DFT results

- tetragonal Mg1 Se2 Zn1 [P$\bar{4}$m2], magnesium-site titanium (Ti$_{\mathrm{Mg}}$), ordered alloy: r2SCAN+rVV10 distance from the Ti atom to its nearest neighbour, Se (charge +2) 2.43 Å, displacement of the Ti atom from the lattice site (charge +2) 0.01 Å, distance from the Ti atom to its nearest neighbour, Se (charge +1) 2.51 Å, displacement of the Ti atom from the lattice site (charge +1) 0.00 Å, distance from the Ti atom to its nearest neighbour, Se (charge 0) 2.58 Å, displacement of the Ti atom from the lattice site (charge 0) 0.01 Å
- cubic Mg1 Se8 Zn7 [F$\bar{4}$3m], titanium interstitial defect (Ti$_{\mathrm{i}}$), ordered alloy: hybrid DFT (HSE06) distance from the Ti atom to its nearest neighbour, Se (charge +3) 2.46 Å, distance from the Ti atom to its nearest neighbour, Se (charge +2) 2.72 Å, distance from the Ti atom to its nearest neighbour, Zn (charge +1) 2.69 Å